First-principles data

Within r2SCAN+rVV10, GaSb (gallium antimonide) is found to have a V/N of 28 A^3/atom. Within r²SCAN, the (110) surface of Sc4Ir3Hg2 (I4/mmm) is found to have a molecular H<sub>2</sub> adsorption energy (DFT, r2SCAN) of -0.17 eV. Cu<sub>4</sub>MnTh (F-43m, cubic) was studied in r²SCAN, where its magnetic moment per atom equals 0.0 μB/atom. Within r2SCAN+rVV10, Ag<sub>2</sub>GeRaS<sub>4</sub> (P3<sub>1</sub>21, trigonal) is found to have a bulk modulus B<sub>0</sub> of 51 GPa.